At the RPBE on r2SCAN geometries level, Pd on Ta's site in amorphous Ru37Ta37N26 (mean over sites) (remark: not checked against measurements; a learned potential made the glass; some hops differ from the host atom's; only 1 site gave a value; sites were chosen for an easy hop of the host's atom) shows a solute–vacancy binding energy for an adjacent Ta vacancy (positive = attraction) of -0.34 eV and an activation energy of the vacancy hop relative to that of Ta itself (difference in barriers minus vacancy binding) of -0.39 eV.

At the r2SCAN level, Ta-site Be in amorphous Ru₃₇Ta₃₇N₂₆ (averaged over sites) (remark: not checked against measurements; a learned potential made the glass; some hops differ from the host atom's; only 2 sites gave a value; sites were chosen for an easy hop of the host's atom) shows a solute–vacancy binding energy for an adjacent Ta vacancy (positive = attraction) of 0.52 eV.

According to r2SCAN, Ta-site Be in amorphous Ta₅₀N₃₂O₁₈ (averaged over sites) (remark: not checked against measurements; a learned potential made the glass; only 1 site gave a value; sites were chosen for an easy hop of the host's atom) has a solute–vacancy binding energy for an adjacent Ta vacancy (positive = attraction) of 0.62 eV and an activation energy of the vacancy hop relative to that of Ta itself (difference in barriers minus vacancy binding) of -1.80 eV.

According to PBEsol on r2SCAN geometries, Ta-site Ga in amorphous Ni₅₀Ta₅₀ (averaged over sites) (remark: not checked against measurements; a learned potential made the glass; only 2 sites gave a value; sites were chosen for an easy hop of the host's atom) has a solute–vacancy binding energy for an adjacent Ta vacancy (positive = attraction) of -0.01 eV and a vacancy exchange barrier with a neighboring Ta vacancy of 0.26 eV.

According to r2SCAN, Ta-site Zr in amorphous TaC (averaged over sites) (remark: not checked against measurements; a learned potential made the glass; sites were chosen for an easy hop of the host's atom) has a solute–vacancy binding energy for an adjacent Ta vacancy (positive = attraction) of 0.32 eV, a vacancy exchange barrier with a neighboring Ta vacancy of 0.99 eV and an activation energy of the vacancy hop relative to that of Ta itself (difference in barriers minus vacancy binding) of -0.75 eV.

At the PBEsol on r2SCAN geometries level, Be on Ta's site in amorphous TaB2 (mean over sites) (remark: not checked against measurements; a learned potential made the glass; some hops differ from the host atom's; only 2 sites gave a value; sites were chosen for an easy hop of the host's atom) shows a solute–vacancy binding energy for an adjacent Ta vacancy (positive = attraction) of -0.23 eV.

At the PBEsol on r2SCAN geometries level, Ta-site Re in amorphous Ta₄₀W₃₅Si₂₅ (averaged over sites) (remark: not checked against measurements; a learned potential made the glass; only 2 sites gave a value; sites were chosen for an easy hop of the host's atom) shows a solute–vacancy binding energy for an adjacent Ta vacancy (positive = attraction) of -0.22 eV, a vacancy exchange barrier with a neighboring Ta vacancy of 1.22 eV and an activation energy of the vacancy hop relative to that of Ta itself (difference in barriers minus vacancy binding) of 0.56 eV.

At the RPBE on r2SCAN geometries level, Ta-site Be in amorphous Cu₅₀Ta₅₀ (averaged over sites) (remark: not checked against measurements; a learned potential made the glass; only 2 sites gave a value; sites were chosen for an easy hop of the host's atom) shows a solute–vacancy binding energy for an adjacent Ta vacancy (positive = attraction) of -0.32 eV and a vacancy exchange barrier with a neighboring Ta vacancy of 0.32 eV.

According to PBEsol on r2SCAN geometries, Ta-site Au in amorphous Ta₃₉Al₁₄N₄₇ (averaged over sites) (remark: not checked against measurements; a learned potential made the glass; some hops differ from the host atom's; some hops don't start from their lowest state; sites were chosen for an easy hop of the host's atom) has a solute–vacancy binding energy for an adjacent Ta vacancy (positive = attraction) of -0.23 eV and an activation energy of the vacancy hop relative to that of Ta itself (difference in barriers minus vacancy binding) of -0.71 eV.

According to PBEsol on r2SCAN geometries, Mg on Ta's site in amorphous TaC (mean over sites) (remark: not checked against measurements; a learned potential made the glass; some hops don't start from their lowest state; only 2 sites gave a value; sites were chosen for an easy hop of the host's atom) has a solute–vacancy binding energy for an adjacent Ta vacancy (positive = attraction) of 0.07 eV.

At the RPBE on r2SCAN geometries level, Ta-site Li in amorphous Cu₅₀Ta₅₀ (averaged over sites) (remark: not checked against measurements; a learned potential made the glass; only 1 site gave a value; sites were chosen for an easy hop of the host's atom) shows a solute–vacancy binding energy for an adjacent Ta vacancy (positive = attraction) of 0.39 eV.

According to r2SCAN, Ta-site Bi in amorphous Ta₅₀Si₂₀N₃₀ (averaged over sites) (remark: not checked against measurements; a learned potential made the glass; some hops differ from the host atom's; sites were chosen for an easy hop of the host's atom) has a solute–vacancy binding energy for an adjacent Ta vacancy (positive = attraction) of 1.13 eV.